## Sr₃HfFe₂O₉ [P3̄m1], Fe-site Ru (RuFe), 1/6 substitution
r²SCAN results
remark: doubtful
total magnetization of the cell: 24 μ_B

## disodium acetylide [Immm], Na-site Ba (BaNa), 1/16 substitution
r²SCAN+D3(BJ)-ATM results
remark: doubtful: the moment doesn't fit the electron count, so bands are partly filled on this k-mesh
total magnetization of the cell: 0.532 μ_B
highest spin moment of any atom: 0.032 μ_B